{"compound": "Ba1 O7 Te2 Zn1", "space_group": "Ama2, no. 40", "method": "DFT (r2SCAN)", "shear modulus [GPa]": 43, "elastic modulus [GPa]": 112}
{"compound": "Ru2TcGa", "space_group": "Fm-3m", "method": "DFT (r2SCAN)", "shear modulus [GPa]": 120, "elastic modulus [GPa]": 311}